Y3Cu2In3 (P31m), neutral vacant In site, supercell of 24 atoms by r2SCAN -> mean radial shift ⟨Δr⟩ of the defect's first neighbours (negative if inward) -0.037 angstrom, max. displacement of host atoms 0.266 angstrom
M-yttrium niobate, Cd replacing Nb, 1 out of 4 by mBEEF -> net μ_spin per cell 3 Bohr magnetons, max. atomic spin moment m_s 0.479 Bohr magnetons
V3Ru4Zn (R-3m) by PET-OMat-S (machine-learned potential) -> formation energy -0.29 eV/atom
Mg3RhCu2, thin film exposing the (110) face, ≈9 Å thick, Mg → In substitution at the outermost Mg sites by WC (remark: doubtful) -> density of states N(E) averaged over approximately E_F ± 0.2 eV 0.367 states/eV per atom
ScRh4 (C2/m) by AM05 -> density of states N(E) averaged over approximately E_F ± 0.4 eV 1.079 states/eV per atom
Au2ZnAl2 (Pmmn) by HSE06 -> density of states N(E) averaged over approximately E_F ± 0.2 eV 0.204 states/eV per atom
NaLiZnTe2 (11-20) (P3m1), thickness t = 13.3 Å by MS-B86bl (remark: doubtful: it includes the strain energy of another functional's geometry) -> surface energy 0.17 J/m^2
Ga2BP3 (P3m1) by PET-OMat-S (machine-learned potential) -> bulk modulus B_0 94 GPa
magnesium sesquicarbide (Mg2C3) (Pnnm), Ni replacing Mg, with 12.5% nickel by WC (remark: doubtful: the moment doesn't fit the electron count, so bands are partly filled on this k-mesh) -> calculated widest band gap in the vicinity of the Fermi level 0.718 eV, calculated occupied-unoccupied gap 0.000 eV
ordered SnGe0.5Si1.5N4 (Cm) by PBEsol -> calculated widest band gap in the vicinity of the Fermi level 1.804 eV, calculated occupied-unoccupied gap 1.804 eV
Cd3ZnS3Te (P3m1), neutral Te-on-S antisite (next to 4 Cd), 32-atom cell, from the pure elements by r²SCAN+rVV10+SOC (remark: doubtful: it includes the strain energy of another functional's geometry) -> ΔE_f 0.85 eV
VRh3 (Pm-3m), Sn substituting for Rh, 1 in 24 by HISS (remark: doubtful: the average over energy may be far from the value at the Fermi level itself, and can even change the other way) -> density of states N(E) averaged over approximately E_F ± 0.4 eV 0.388 states/eV per atom
Ba2ZnNAs (P21/m), (010) surface, 8.3 Å film by HSE06 -> calculated VBM–CBM gap 1.34 eV
TaRuSi (P21/m), neutral vacant Ta site (next to 7 Ru and 5 Si), supercell of 36 atoms by PBEsol -> density of states N(E) averaged over approximately E_F ± 0.4 eV 0.646 states/eV per atom
CaPd4Ge2 (P42/mnm) by HSE06 (remark: doubtful: it includes the strain energy of another functional's geometry) -> formation energy -0.78 eV/atom
ZrTaW2C4 (P-1) by PBEsol -> calculated VBM–CBM gap 0.00 eV